First-principles data

r2SCAN+rVV10 predicts that the etch step (*Ge)(*Si)(*SiH)GeH + HF(g) → (*Ge)(*Si)GeHF + *SiH2 (HF breaking the Ge-Si dimer bond) on Si0.5Ge0.5(100)-(2×1), with one H on each dimer atom (at the Ge that starts bonded to H at 1.54, Si at 2.40, Si at 2.46 and Ge at 2.44 Å, whose 2.46 Å bond breaks, 1.22 nm² cell) (remark: one random arrangement of the alloy) has a Δμ⊥ per cell (initial surface → TS, outward positive) of -0.15 e Å, a net charge on the reacting Ge atom at the transition state from Hirshfeld population analysis of 0.18 e, a net charge on the reacting Si atom at the transition state from Hirshfeld population analysis of 0.01 e, a net charge on the reacting F atom at the transition state from Hirshfeld population analysis of -0.16 e, a net charge on the reacting H atom at the transition state from Hirshfeld population analysis of 0.07 e and a change in outward dipole moment per cell from the initial surface to the adsorbed products of -0.18 e Å.

RPBE//r2SCAN+rVV10 predicts that the reaction O-GaMe2* + Me2NNH2 → O-GaMe(NHNMe2)* + CH4 (co-reactant's ligand exchange; following O-H* + GaMe3 → O-GaMe2* + CH4; the grafted Ga is bonded to one O and one OH of the surface) on α-cristobalite SiO2(101) with a single-silanol density of 4.9 nm⁻² (cell area 1.63 nm²) (remark: not checked against measurements) has a ΔE_rxn (separated reactants → separated products) of -0.45 eV, a ΔE from infinitely separated reactants to infinitely separated products for the best of the sites tested of -0.03 eV, an energy of reaction with all products still adsorbed, relative to the isolated reactants of -0.24 eV and an energy required to desorb the gaseous product of -0.22 eV.

rev-vdW-DF2//r2SCAN+rVV10 gives the removal of one surface atom as Ta(g) on cubic TaN(100) + 20.8 H/nm² (adsorbed on the bare surface) (0.77 nm² supercell) (remark: not checked against measurements; a rebuilt layer, which a real surface needn't reach; an upper bound; r2SCAN+rVV10's magnetism here may be an artefact; the slab may be too thin; the starting surface has a lower form) a removal energy at the easiest site found, with any ligands taken from the surface of 11.02 eV.

ωB97M-V with measured sublimation enthalpies gives the reaction Cu(acac)2(g) + 15 H2O2(g) → Cu(s) + 2 CH2CO(g) + 6 CO2(g) + 20 H2O(g) (acac: acetylacetonate) (remark: this method missed its lab check) an enthalpy change of the reaction at 298 K of -46.58 eV.

LAK on r2SCAN geometries gives an O atom (neighbours Ga at 2.01 Å (which has 5 O), Ga at 2.02 Å (5 O), In at 2.22 Å (6 O), In at 2.25 Å (4 O); 4.38 Å from the defect) at an O vacancy holding one H (charge 0; as H on metal; the missing O was bonded to 1 In and 2 Ga; nearest metals In at 2.1 Å, Ga at 2.1 Å, Ga at 2.2 Å, Ga at 3.1 Å and In at 3.4 Å) in amorphous oxide of In and Ga in the atomic ratio 1:1 (remark: not checked against measurements; a learned potential made the glass; this form is never the stable one in HSE06) an isotropic component of the ¹⁷O hyperfine tensor of -44.5 MHz, a smallest-magnitude principal value of the ¹⁷O hyperfine tensor of -34.3 MHz, a ¹⁷O hyperfine principal value (intermediate in magnitude) of -34.6 MHz and a ¹⁷O hyperfine principal value (largest in magnitude) of -64.7 MHz.

PBEsol on HSE06 geometries predicts that Si on Hf's site next to W on Hf's site in monoclinic HfO2 (space group P21/c) (charge -2, spin 1, about C1 symmetry, nucleus: W with 6 O at 2.02 to 2.24 Å, part of the defect and with the most spin) (remark: may be spin-contaminated) has a Voronoi spin population of the atom of 2.051 electrons.

LAK on r2SCAN geometries gives MgZnO2 (Pmc21) with 6.25% of the O sites occupied by F (2.6×10²¹ cm⁻³) (ordered alloy, periodic array of neutral dopants, site beside 2 Mg and 2 Zn, at the undoped r2SCAN lattice, site symmetry m, no spin-orbit coupling) (remark: not checked against measurements; another form is close in energy, and other methods may prefer it) a band velocity renormalization v/v_undoped at the Fermi surface (corrected for Brillouin-zone folding) of 0.99, a band-unfolding weight on the Fermi surface of 94 %, a relative F weight in the band's Fermi-surface states of 2.8 % and a pre-doping band weight on the replaced atom at EF of 3.5 %.

r2SCAN+rVV10 gives a free-standing (112) slab of tetragonal (P42/nmc) Hf0.5Zr0.5O2 with 7 cation layers (hkl relative to a 3.6 Å × 3.6 Å × 5.2 Å cell, alternating Hf and Zr cation planes, unpassivated) (remark: not checked against measurements; it may have no barrier to the lower form; only metastable) a ⟨dM–O⟩ for μ_2-O at the lower-E_vac surface of 2.01 Å, a mean Bader charge on O atoms coordinated by 2 cations on the lower-vacuum-level face of -1.25 e, a ⟨dM–O⟩ for μ_3-O at the lower-E_vac surface of 2.11 Å and a mean Bader charge on O atoms coordinated by 3 cations on the lower-vacuum-level face of -1.31 e.

r2SCAN+rVV10 gives a Hf atom (in a molecule with no bond to the surface; bonded to 4 N) of intact adsorbed Hf(NEt2)4 on hydroxylated (0001) surface of α-Al2O3 with a bridging OH density of 15.3 nm⁻² (surface concentration Γ = 0.73 nm⁻²) a shortest Hf–N bond length of 2.03 Å, a largest bond length d(Hf–N) of 2.07 Å and a height h above the top non-H atom of the adsorbate-free slab of 4.3 Å.

optB88-vdW//rev-vdW-DF2 gives the reaction Rh(C2H4)2(Cp)* → Rh(C2H4)2* + (Cp)* on Rh(211) precovered with 1.7 (Cp) per nm² (supercell area of 1.78 nm²) (remark: the same calculation in rev-vdW-DF2 missed its lab check on clean surfaces' barriers; the saddle has no imaginary mode on a rigid slab; the search may have missed a lower arrangement of the layer; the saddle is mainly another motion than the bond's breaking) a transition-state energy referenced to the vapour-phase reactant of -2.42 eV.

PBEsol ΔSCF on r2SCAN geometries gives a Si atom (bonded to 4 O at 1.62 to 1.63 Å; 3.0 Å into the amorphous SiO2 from the electrode's outer plane) in a stack of pair of Pt(111) electrodes separated by amorphous SiO2 (remark: atoms' shifts narrowly missed their lab check; one small model of the interface; the stack has a lower, rebuilt form; the oxide's binding energies are probably too high) a Fermi-level-referenced Si 2p binding energy (calibrated with one measured line) of 102.08 eV.

DFT-r2SCAN gives the nearest metal to an H on metal at an O vacancy holding one H (charge +1) in amorphous phase of In-Ga-Zn-O with 5:1:6 cation stoichiometry (remark: such values missed their lab check, which had only other elements; a learned potential made the glass; some sites include a lasting rearrangement of the glass) a mean magnitude of the ¹¹⁵In quadrupolar coupling constant C_Q over 7 sites where that atom is In of 280 MHz, an unsigned quadrupolar coupling C_Q of the ¹¹⁵In nucleus, lowest value among 7 sites where the species is In of 140 MHz, a max abs(C_Q) for ¹¹⁵In over 7 sites where that atom is In of 430 MHz and a 1σ spread in the magnitude of C_Q(¹¹⁵In) across 7 In sites of 102 MHz.

DFT-HSE06 gives the B_C–Cl_C pair in 4H-carborundum (4H, Q = -1, total spin S = 1/2, one h and one k C site, approximate C1 site symmetry) a net unpaired spin on all boron atoms combined of 0.00 electrons, a net unpaired spin on all carbon atoms combined of 0.30 electrons, a net unpaired spin on all chlorine atoms combined of 0.02 electrons and a net unpaired spin on all silicon atoms combined of 0.68 electrons.

DFT-r2SCAN predicts that Zn in the Σ5 (001) twist grain boundary of FCC Ir (one impurity atom per 0.74 nm²) (remark: this method missed its lab check) has a minimum segregation energy over all sites, relative to a substitutional site in bulk Ir (negative if bound) of -0.33 eV.

r2SCAN on r2SCAN+rVV10 geometries gives intact adsorbed O3 on clean monoclinic ZrO2(-111) surface (surface concentration Γ = 0.75 nm⁻²) a ΔE_vac (adsorbate-covered minus adsorbate-free surface) of 0.12 eV.

r2SCAN on HSE06 geometries predicts that the Al_B–C_B pair in h-boron nitride (at the measured lattice, charge 0, spin 1/2, about C1 symmetry, nucleus: N with 1 C at 1.40 Å and 2 B at 1.43 to 1.46 Å, 1.4 Å from the atom with the most spin) (remark: in a test radical the isotropic part was over 25% off the all-electron value) has an isotropic hyperfine parameter A_iso of ¹⁴N of -0.21 MHz and a ¹⁴N dipolar HFCC A_dip (A∥ = A_iso + 2A_dip) of 1.51 MHz.

dielectric-dependent range-separated hybrid r2SCAN gives interstitial B inside the layer in free-standing monolayer InSe (remark: the same atoms are lower as another defect; such values missed their lab check) a (+/0) donor level above the valence band of 1.72 eV, a donor ionization energy (+/0) of 1.46 eV, an ε(+1/0) − E_vac of -5.22 eV, an acceptor ionization energy (0/-) of 2.26 eV, a (0/-) acceptor level below the conduction band of 0.91 eV and an ε(0/-1) − E_vac of -4.68 eV.

DFT-HSE06 gives F on N's site next to Zn on Ga's site in wurtzite GaN (space group P63mc) (in its lowest form at each charge) (remark: not checked against measurements) a formation energy change ΔE_form at the VBM for defect charge +1 and a -1.5% hydrostatic change in cell volume of 122 meV, a formation energy change ΔE_form at the VBM for defect charge +1 and a +1.5% hydrostatic change in cell volume of -123 meV, a strain-induced shift in formation energy under -2% in-plane biaxial strain on (001), q = +1, EF = E_VBM of 300 meV, a strain-induced shift in formation energy under +2% in-plane biaxial strain on (001), q = +1, EF = E_VBM of -206 meV, a strain-induced shift in formation energy for the lowest-energy defect orientation, uniaxial stress along [100], -1% strain, q = +1, EF = E_VBM of 89 meV and a strain-induced shift in formation energy for the lowest-energy defect orientation, uniaxial stress along [100], +1% strain, q = +1, EF = E_VBM of -22 meV.

r2SCAN + harmonic transition-state theory gives a C dangling bond (three Si back bonds) near the interface of SiO2 with the polar faces of 4H-SiC (0.8 Å into the 4H-SiC from interface 2, the C face, (000-1), of 4H-SiC against SiO2, total charge +1, reaction: among the atoms of C-H + H in a bond of the channel, a step that breaks C-H and Si-H and forms C-H and C-Si) (remark: one path at one site in one model; a more direct path may be much lower; the products have a lower arrangement; only H's modes are counted; no tunnelling; the same calculation in HSE06 missed its lab check) a hydrogen-to-deuterium isotope effect on the backward reaction rate at 125 °C of 2.6.

optB88-vdW//rev-vdW-DF2 predicts that N(CH3)2* dissociation to CH3NCH2* and H* on NiSi(010) with mixed Ni/Si termination (indexed with b < a < c) (remark: the same calculation in rev-vdW-DF2 missed its lab check; the barrier may be too low, as DFT didn't follow the whole path) has an activation barrier relative to the adsorbed reactant of 0.71 eV.

DFT-HSE06 predicts that Hf_Al in Al2SbAs (space group P-4m2) (ordered alloy) (remark: this method missed its lab check on levels) has a ZPL energy for hole capture by the 0 charge state of 1.16 eV, a lattice relaxation energy for hole capture by the 0 charge state of 0.16 eV, a mean phonon energy of the q → q + 1 hole-capture transition with q = 0 of 26 meV, a Huang–Rhys factor (lower bound) for hole capture in the 0 charge state of 5.9, a classical barrier height Eb for nonradiative h⁺ capture at q = 0 of 1.60 eV and an emission peak energy for radiative hole capture in charge state 0 of 1.00 eV.

HSE06 on r2SCAN geometries predicts that an In atom (bonded to 6 O at 2.07 to 2.37 Å) in amorphous oxide of In and Zn in the atomic ratio 2:1 (defect-free, melt-quenched sample 6) (remark: such values missed their lab check, which had only other elements; a learned potential made the glass) has a C_Q (e²qQ/h) of ¹¹⁵In of -272 MHz.

TASK on r2SCAN geometries predicts that InAlP2 (P-4m2) with Ge on 6.25% of the P sites (1.4×10²¹ cm⁻³) (ordered alloy, periodic array of neutral dopants, at the undoped r2SCAN lattice, no spin-orbit coupling) (remark: not checked against measurements; its carriers are neither clearly free nor bound; the valence band edge is ill-defined) has a mean energy of the minority-spin Ge p level in the valence band (above the valence band edge) of -0.050 eV, a bottom of the minority-spin Ge p level in the valence band (above the valence band edge) of -0.61 eV, a top of the minority-spin Ge p level in the valence band (above the valence band edge) of 0.48 eV, a filling of the minority-spin Ge p level in the valence band of 63 % and a share on Ge of the minority-spin Ge p level in the valence band of 28 %.

r2SCAN on r2SCAN+rVV10 geometries predicts that a surface As atom (bonded to In, and to 2 O of the adsorbate; 0.5 Å above the adsorbate-free surface's top heavy atom) beside reacted O3 (split into O2 (on As and Ga) and O (on As and Ga)) on bare, unpassivated (110) In0.5Ga0.5As (surface concentration Γ = 0.69 nm⁻²) (remark: the alloy is an ordered stand-in; other products may be lower) has a Bader atomic charge q(As) in the electronic ground state of 0.89 e and a QTAIM charge of As in the presence of the core hole, including the hole's charge of 0.88 e.